Q: What does HSE06 give for AgNaIn2Se4 [I-42m]?
A: The density is 4.795 g/cm³, the mean distance to the nearest neighbour is 2.643 Å, the lattice constant a is 5.928 Å, the lattice constant c is 13.33 Å and the mean distance from the Se site to its 4 nearest neighbours is 2.680 Å.

Task: estimate the r2SCAN result for Zn₃Mg₃P₄ [P4̄3m].
Answer: density 3.366 g/cm³, mean distance to the nearest neighbour 2.494 Å, lattice constant a 5.788 Å and mean distance from the Zn site to its 4 nearest neighbours 2.473 Å

Q: What does r2SCAN give for Hf₂S₂TeSe [Imm2]?
A: The density is 6.630 g/cm³, the mean distance to the nearest neighbour is 2.620 Å, the lattice constant a is 7.603 Å, the lattice constant b is 7.745 Å, the lattice constant c is 10.68 Å and the mean distance from the Hf site to its first shell of neighbours is 2.882 Å.

Task: estimate the r2SCAN result for GaIn₄N₂As₃ [Cm].
Answer: density 6.108 g/cm³, mean distance to the nearest neighbour 2.293 Å, lattice constant a 21.11 Å, lattice constant b 3.892 Å, lattice constant c 5.333 Å and β of the conventional cell 104.0 °

Task: estimate the PBEsol result for CoTa [Pm3̄m] (biaxially strained by -3% in the (001) plane) (remark: not the ground state).
Answer: density 14.26 g/cm³, mean distance to the nearest neighbour 2.633 Å, shortest distance from Ta to its first shell of neighbours 2.633 Å, longest distance from Ta to its first shell of neighbours 2.633 Å and strain normal to the (001) plane 5.981 %

Q: What does PBEsol give for CdMg₂BN₃ [P6₃/mmc]?
A: The density is 3.717 g/cm³, the mean distance to the nearest neighbour is 1.785 Å, the lattice constant a is 3.669 Å, the lattice constant c is 16.39 Å and the mean distance from the Cd site to its 3 nearest neighbours is 2.118 Å.

Q: What does r2SCAN give for CuHgBeS₃ [Imm2]?
A: The density is 5.468 g/cm³, the mean distance to the nearest neighbour is 2.243 Å, the lattice constant a is 3.607 Å, the lattice constant b is 3.647 Å, the lattice constant c is 17.05 Å and the mean distance from the Cu site to its 4 nearest neighbours is 2.256 Å.

Q: What does r2SCAN give for FeMnCsO₆ [P3̄1m] (remark: not the ground state)?
A: The density is 4.076 g/cm³, the mean distance to the nearest neighbour is 1.958 Å, the lattice constant a is 4.890 Å, the lattice constant c is 13.36 Å and the mean distance from the Fe site to its 6 nearest neighbours is 1.835 Å.

Task: estimate the r2SCAN+D3(BJ) result for PtVS₂Te₂ [P2/m].
Answer: density 6.942 g/cm³, mean distance to the nearest neighbour 2.492 Å, lattice constant a 6.046 Å, lattice constant b 3.415 Å, lattice constant c 6.586 Å and β of the conventional cell 95.92 °

Q: What does HSE06 give for Cr₂AlNaO₈ [C2/m]?
A: The density is 2.974 g/cm³, the mean distance to the nearest neighbour is 1.715 Å, the lattice constant a is 8.519 Å, the lattice constant b is 5.363 Å, the lattice constant c is 6.891 Å and the β of the conventional cell is 90.37 °.

Task: estimate the r2SCAN result for Pd₇Nb₂ [C2/m].
Answer: density 10.91 g/cm³, mean distance to the nearest neighbour 2.574 Å, lattice constant a 4.892 Å, lattice constant b 9.211 Å, lattice constant c 6.748 Å and β of the conventional cell 111.2 °

Q: What does r2SCAN give for Zr₃MgAs [Pm3̄m]?
A: The density is 4.873 g/cm³, the mean distance to the nearest neighbour is 2.722 Å, the lattice constant a is 5.028 Å and the mean distance from the As site to its 6 nearest neighbours is 2.514 Å.

Q: What does r2SCAN give for WTeO₆ [P4/mmm]?
A: The density is 6.268 g/cm³, the mean distance to the nearest neighbour is 1.886 Å, the lattice constant a is 3.782 Å, the lattice constant c is 7.547 Å and the mean distance from the Te site to its 5 nearest neighbours is 1.886 Å.

Q: What does PBEsol give for Al₂FeMn₂B₂ [Cmmm]?
A: The density is 5.940 g/cm³, the mean distance to the nearest neighbour is 2.104 Å, the lattice constant a is 2.865 Å, the lattice constant b is 16.55 Å, the lattice constant c is 2.847 Å and the mean distance from the Fe site to its 8 nearest neighbours is 2.429 Å.

Q: What does PBEsol give for Ni₆Pt₂Fe₆CoCr [Cm] (remark: doubtful)?
A: The density is 10.81 g/cm³, the mean distance to the nearest neighbour is 2.483 Å, the lattice constant a is 10.12 Å, the lattice constant b is 5.040 Å, the lattice constant c is 8.734 Å and the β of the conventional cell is 125.0 °.

Q: What does PBEsol give for Ni₂CrS₄ [P1̄] (remark: not the ground state)?
A: The density is 4.965 g/cm³, the mean distance to the nearest neighbour is 2.235 Å, the lattice constant a is 3.585 Å, the lattice constant b is 5.604 Å, the lattice constant c is 5.695 Å and the mean distance from the Ni site to its 9 nearest neighbours is 2.589 Å.

Q: What does rev-vdW-DF2 give for SnBr₂ [P3̄m1]?
A: The density is 4.532 g/cm³, the mean distance to the nearest neighbour is 3.013 Å, the lattice constant a is 4.322 Å, the lattice constant c is 6.307 Å and the mean distance from the Sn site to its 6 nearest neighbours is 3.013 Å.
In experiments on SnBr2 (Pnma), the density is 4.923 g/cm³.

Task: estimate the r2SCAN result for AuTaH6 [R-3m].
Answer: density 11.43 g/cm³, mean distance to the nearest neighbour 1.756 Å, lattice constant a 3.708 Å, lattice constant c 14.05 Å and mean distance from the H site to its first shell of neighbours 1.687 Å

Task: estimate the r2SCAN+D3(BJ) result for HfGeSeTe₃ [Cmc2₁].
Answer: density 6.862 g/cm³, mean distance to the nearest neighbour 2.642 Å, lattice constant a 3.929 Å, lattice constant b 16.80 Å, lattice constant c 10.46 Å and mean distance from the Hf site to its 8 nearest neighbours 2.901 Å

Q: What does r2SCAN give for HfAg3 [Pm-3m]?
A: The density is 11.25 g/cm³, the mean distance to the nearest neighbour is 2.970 Å, the lattice constant a is 4.200 Å and the mean distance from the Hf site to its 12 nearest neighbours is 2.970 Å.

Task: estimate the rev-vdW-DF2 result for VHf₂Se₄Te₂ [P3m1].
Answer: density 7.033 g/cm³, mean distance to the nearest neighbour 2.698 Å, lattice constant a 3.629 Å, lattice constant c 20.27 Å and mean distance from the Hf site to its 6 nearest neighbours 2.688 Å

Task: estimate the PBEsol result for Bi₂Ru [C2/m].
Answer: density 11.64 g/cm³, mean distance to the nearest neighbour 2.750 Å, lattice constant a 13.18 Å, lattice constant b 3.932 Å, lattice constant c 5.957 Å and β of the conventional cell 106.4 °

Task: estimate the r2SCAN result for VAg₂Cl₅Br [I4mm].
Answer: density 3.294 g/cm³, mean distance to the nearest neighbour 2.403 Å, lattice constant a 7.283 Å, lattice constant c 9.956 Å and mean distance from the Ag site to its 12 nearest neighbours 3.647 Å

Q: What does r2SCAN give for Ta2ZnC [R-3m]?
A: The density is 12.85 g/cm³, the mean distance to the nearest neighbour is 2.334 Å, the lattice constant a is 3.091 Å, the lattice constant c is 20.58 Å and the mean distance from the Ta site to its 3 nearest neighbours is 2.167 Å.